DFT results

1. Cl6K2ScTl (P4/mmm): r²SCAN atomic volume 33 A^3/atom
2. Fe2InY2 (Cmmm), +0.8% biaxial strain in the (010) plane: HSE06 atomic volume 21 A^3/atom